Simulation summary

vdW-DF-cx gives a 2D slab of TaZrHfS₆ in P312, No. 149 (1 ML) an E_vac − EF of 5.38 eV.

DFT-HSE06 predicts that a neutral Ge vacancy (V_Ge) in a sheet of germanium telluride (GeTe) (periodic cell with 36 atoms) (remark: doubtful) has an E_vac − EF of 5.08 eV.

MS-B86bl gives a (010) slab of CuAu₃Mg₂ in Cmmm, No. 65 (t_film = 20.2 Å) an E_vac − EF of 4.19 eV.

DFT-PBEsol predicts that a (100) slab of Sn₂Al₂Ba₃ in Immm, No. 71 (t_film = 4.6 Å) has an E_vac − EF of 2.58 eV.

TASK predicts that the (10-11) surface of hcp Ni in P63/mmc (3.7 Å film) has an E_vac − EF of 4.54 eV. Experiment gives Ni (Fm-3m) a work function of 5.22 eV.

v2-sregTM gives a (110) slab of Cr₃CN in Cmcm, No. 63 (t_film = 10.5 Å) an E_vac − EF of 4.21 eV.

DFT-HSE06 gives a slab model of the (100) surface of RuCaP (ca. 12 Å thick, in the ordered crystal's own setting, outermost Ca sites occupied by Mg) an E_vac − EF of 4.08 eV.

SG4 gives a (112̄0) slab of Al₄Cu₂Ti in R3m, No. 160 (t_film = 4.2 Å) an E_vac − EF of 4.08 eV.

DFT-r2SCAN predicts that a (001) slab of Sn₄Al in Ccce, No. 68 (t_film = 13.2 Å) has an E_vac − EF of 4.34 eV.

DFT-r2SCAN gives a (101) slab of Ga₄Rh₅Mo in P4/mmm, No. 123 (t_film = 11.3 Å) an E_vac − EF of 3.97 eV.

DFT-HSE06 gives the (10-11) surface of Nb3N2 in R-3c (8.7 Å film) an E_vac − EF of 3.19 eV.

DFT-PBEsol gives a (001) slab of Ir₂MgO₆ in P4₂/mnm, No. 136 (t_film = 13.9 Å) an E_vac − EF of 5.79 eV.

DFT (LDA) gives a (100) slab of Cu₂CaAs₂ in P4/nmm, No. 129 (t_film = 8.2 Å) an E_vac − EF of 4.50 eV.

DFT-PBEsol gives a (100) slab of In₂Pd₇Ba₃ in C2/m, No. 12 (t_film = 9.4 Å) an E_vac − EF of 3.37 eV.

rMS-RPBEl gives a (010) slab of PtNp in Cmcm, No. 63 (t_film = 20.6 Å) an E_vac − EF of 2.82 eV.

r2SCAN+SOC predicts that a (0001) slab of Zn₃Zr in P6₃/mmc, No. 194 (t_film = 10.8 Å) has an E_vac − EF of 3.86 eV.

DFT-PBEsol predicts that a (100) slab of PtLaBN in P4/nmm, No. 129 (t_film = 9.5 Å) has an E_vac − EF of 3.24 eV.

HSEsol predicts that the (100) surface of Ag7Al in I4/mmm (8.1 Å film) has an E_vac − EF of 4.41 eV.

DFT-PBEsol predicts that a (001) slab of Cr₂W in I4/mmm, No. 139 (t_film = 4.4 Å) has an E_vac − EF of 4.00 eV.

DFT (LDA) gives a (100) slab of AlGa₂LaMg in I4̄m2, No. 119 (t_film = 10.8 Å) an E_vac − EF of 4.04 eV.

DFT-HSE06 gives a slab model of the (110) surface of CdLu (t ≈ 13 Å, outermost Cd atoms replaced with Pd) (remark: doubtful) an E_vac − EF of 3.40 eV.

DFT-r2SCAN gives a (101̄1) slab of Cu₂YMg₄ in R3̄m, No. 166 (t_film = 8.1 Å) an E_vac − EF of 3.67 eV.

DFT-PBEsol predicts that a (100) slab of NiEuGe₃ in I4mm, No. 107 (t_film = 8.6 Å) has an E_vac − EF of 4.10 eV.

DFT-r2SCAN gives the (100) surface of HfNiSi3 in Cmmm (3.9 Å film) an E_vac − EF of 4.69 eV.